formula & symmetry & case & method & remark & result \\
\hline
Mg2Ta2Sc & I4/mmm & - & SevenNet-0 (machine-learned potential) & without LO-TO splitting & maximum zone-center phonon frequency (no LO-TO splitting) 236 cm⁻¹ \\
Ba2IrCuAl4 & Amm2 & - & PET-OMat-S (machine-learned potential) & without LO-TO splitting & maximum zone-center phonon frequency (no LO-TO splitting) 323 cm⁻¹ \\
ordered YAs0.125P0.375Sb0.5 & I4/mmm & - & WC & - & average DOS within approximately ±0.4 eV of the Fermi level 0.135 states/eV per atom \\
Pd4Cd5 & C2/m & - & PBEsol & - & average DOS within approximately ±0.2 eV of the Fermi level 0.312 states/eV per atom \\
weberite-type La3TaO7 & - & - & r2SCAN & - & hole eff. mass (directional harmonic avg.) 2.135 m_0 \\
Zr3SiP & Cmcm & - & PBEsol & - & θ_D from the mean sound velocity 346.4 K \\
manganese hexafluorotitanate & P-1 & - & PBEsol & - & θ_D from the mean sound velocity 329.1 K \\
Ag8Sn & I4/mmm & - & PET-OMat-S (machine-learned potential) & without LO-TO splitting & maximum zone-center phonon frequency (no LO-TO splitting) 134 cm⁻¹ \\
Mn4FeAl2O & P-3m1 & - & GAM & - & net magnetization 2.3 Bohr magnetons per atom \\
YAuOTe & Cmme & - & r2SCANh & - & theoretical band gap 0.9 eV \\
NiPt4Ag3 & P3m1 & - & PBEsol+DMFT & - & maximum long-time d-shell magnetic moment in the paramagnetic phase 0.522 μ_B; maximum instantaneous local moment of a d shell 1.045 μ_B; ratio of the quasiparticle effective mass to the band mass 1.433 \\
MoNi3 & R-3m & fixed MoPd3 cell & EAM (force field) & - & C44 13.47 GPa; Poisson's ratio (Voigt–Reuss–Hill average) 0.385; v_L (polycrystal) 3.623 km s⁻¹; transverse sound velocity v_t of the polycrystalline aggregate 1.567 km s⁻¹; θ_D from the mean sound velocity 211.7 K \\